Calculated properties

According to r2SCAN, a Zn atom (with a share of the trapped electrons; neighbours O at 2.00, 2.18 and 2.19 Å; nearest metal Ga at 2.52 Å; 1.5 Å from the defect) at an O vacancy (charge 0; the missing O was bonded to 2 Ga and 1 Zn; nearest metals Zn at 1.5 Å, Ga at 1.9 Å, Ga at 2.4 Å, Zn at 3.2 Å and Zn at 3.4 Å) in amorphous Ga-Zn oxide (Ga:Zn = 1:2) (remark: such values missed their lab check; a learned potential made the glass) has a C_Q(⁶⁷Zn) of -28.0 MHz and an EFG tensor asymmetry of 0.11.

At the r2SCAN level, a Zn atom (bonded to 4 O at 1.96 to 2.06 Å) (the highest in coupling of 3 such) in a-GaZnO (Ga:Zn = 1:5) (quenched structure 4, no defects) (remark: such values missed their lab check; a learned potential made the glass) shows a C_Q(⁶⁷Zn) of 22.4 MHz and an EFG tensor asymmetry of 0.45.

According to HSE06 on r²SCAN geometries, a Zn atom (bonded to 4 O at 1.90 to 2.14 Å) in a-InZnO (In:Zn = 1:2) (quenched structure 5, no defects) (remark: such values missed their lab check; a learned potential made the glass) has a C_Q(⁶⁷Zn) of 26.3 MHz.

According to r2SCAN, a Zn atom (bonded to 4 O; 2.86 Å from the defect) at an O vacancy (charge 0; the missing O was bonded to 1 Ga and 2 Zn; nearest metals Zn at 1.3 Å, Ga at 1.6 Å, Ga at 2.8 Å, Zn at 2.9 Å and Zn at 3.4 Å) in amorphous In-Ga-Zn oxide (In:Ga:Zn = 1:3:6) (remark: such values missed their lab check; a learned potential made the glass) has a C_Q(⁶⁷Zn) of -20.3 MHz and an EFG tensor asymmetry of 0.41.

According to HSE06 on r²SCAN geometries, a Zn atom (neighbours O at 1.92, 2.00 and 2.02 Å; H at 1.67 Å; nearest metal Zn at 2.86 Å; 1.67 Å from the defect) at interstitial H (charge -1; as H on metal; nearest metals Zn at 1.7 Å, In at 2.0 Å, Zn at 2.8 Å, In at 3.3 Å and Zn at 3.4 Å) in non-crystalline In–Ga–Zn oxide with [In]:[Ga]:[Zn] = 1:1:4 (remark: such values missed their lab check; a learned potential made the glass; usually not the lowest form at this charge) has a C_Q(⁶⁷Zn) of 27.2 MHz and an EFG tensor asymmetry of 0.45.

At the LAK on r²SCAN geometries level, a Zn atom (bonded to 4 O; 3.68 Å from the defect) at an O vacancy holding one H (charge -1; as H on metal; the missing O was bonded to 4 Zn; nearest metals Zn at 1.9 Å, Zn at 1.9 Å, Zn at 2.0 Å, Zn at 2.5 Å and In at 3.0 Å) in a-InZnO (In:Zn = 1:5) (remark: such values missed their lab check; a learned potential made the glass; it may ionize in a larger cell; metals trap two of the electrons, and in HSE06 such forms are almost never as stable as charge +1; the sign means little, as η is near 1) shows a C_Q(⁶⁷Zn) of -16.4 MHz.

According to LAK on r²SCAN geometries, a Zn atom (bonded to 4 O; 2.76 Å from the defect) at an O vacancy holding one H (charge -1; as H on metal; the missing O was bonded to 1 In and 3 Zn; nearest metals Zn at 1.9 Å, Zn at 2.0 Å, Zn at 2.1 Å, In at 2.2 Å and Zn at 3.1 Å) in a-InZnO (In:Zn = 1:3) (remark: such values missed their lab check; a learned potential made the glass; it may ionize in a larger cell; metals trap two of the electrons, and in HSE06 such forms are almost never as stable as charge +1) has a C_Q(⁶⁷Zn) of -23.1 MHz.